[rev-vdW-DF2] adsorbed MoOCl3 on the Si-terminated (110) surface of Mo3Si at a preadsorbed Si coverage of 17.7 atoms nm⁻², 1.35 nm² cell (remark: the surface itself rearranges; an adsorbed state may be short-lived; the search may have missed a lower arrangement of the layer): shortest bond from adsorbate Mo to surface Si = 2.52 Å, shortest bond from adsorbate Cl to surface Si = 2.21 Å, shortest bond from adsorbate O to surface Si = 1.73 Å, longest Mo-Cl bond length within the adsorbate = 2.74 Å, Mo-O bond length within the adsorbate = 2.21 Å
[rev-vdW-DF2] MoHCp2 adsorbed on Si-terminated Mo5Si3(110): shortest bond from adsorbate Mo to surface Si = 2.58 Å, shortest bond from adsorbate Mo to surface Mo = 3.41 Å, shortest bond from adsorbate C to surface Mo = 2.21 Å, shortest bond from adsorbate H to surface Mo = 1.95 Å, longest Mo-C bond length within the adsorbate = 2.48 Å, longest C-C bond length within the adsorbate = 1.51 Å